Formula & Space group & System & Theory & Remark & Result \\
\hline
Zn$_{4}$Ge$_{3}$Se$_{10}$ & #122 & - & a photodiode's simulation (drift-diffusion, with HSE06's gap and AMSET on r2SCAN's bands) & - & photodiode bandwidth 29.46 GHz; bandwidth-efficiency product 28.48 GHz; saturation current density 5763.3 A/cm²; quantum efficiency at 470 nm 97 % \\
calcium gallium oxide Ca$_{2}$Ga$_{2}$O$_{5}$ & #57 & - & a photodiode's simulation (drift-diffusion, with HSE06's gap and AMSET on r2SCAN's bands) & - & photodiode bandwidth 6.15 GHz; bandwidth-efficiency product 6.15 GHz; saturation current density 745.8 A/cm²; quantum efficiency at 248 nm 100 % \\
yttrium indium oxide Y$_{4}$In$_{2}$O$_{9}$ & #36 & wavelength: 213, thickness: 1200, diameter: 40, bias: 3, gap: HSE06, bands: semilocal & a photodiode's simulation (drift-diffusion, with HSE06's gap and AMSET on r2SCAN's bands) & - & photodiode bandwidth 10.72 GHz; quantum efficiency at 213 nm 100 %; bandwidth-efficiency product 10.72 GHz; saturation current density 1426.5 A/cm² \\
CaMgAl4C4 & P-3m1 & wavelength: 405, thickness: 400, diameter: 20, bias: 0.8, gap: HSE06, bands: semilocal, shift: 0.2 & a photodiode's simulation (drift-diffusion from r2SCAN and HSE06, with an input set by hand) & with an input set by hand & photodiode bandwidth 21.33 GHz; quantum efficiency at 405 nm 60 %; bandwidth-efficiency product 12.90 GHz; saturation current density 7367.2 A/cm² \\